First-principles data

[r²SCAN] Bi5Cu4S10 in C2/m: ρ = 6.42 g cm⁻³, formation energy ΔEcp relative to the most competing phases = 7 meV/atom, crystal binding energy relative to isolated atoms = 3.34 eV/atom, DOS at the Fermi level = 0.38 per eV per atom [experiment: density 6.39 g/cm³ (single crystal, X-ray density, X-ray diffraction)]
[r²SCAN] trigonal HeTi8 in P3m1, No. 156, spin polarisation off: ρ = 4.38 g cm⁻³, crystal binding energy relative to isolated atoms = 3.87 eV/atom, DOS at the Fermi level = 0.761 per eV per atom
[r²SCAN] tetragonal RbYO2 in I-42d, No. 122: ρ = 3.92 g cm⁻³, crystal binding energy relative to isolated atoms = 5.43 eV/atom
[r²SCAN] cubic Rh3ZnB in Pm-3m, No. 221: ρ = 9.73 g cm⁻³, formation energy ΔEcp relative to the most competing phases = 161 meV/atom, crystal binding energy relative to isolated atoms = 5.02 eV/atom, DOS at the Fermi level = 0.74 per eV per atom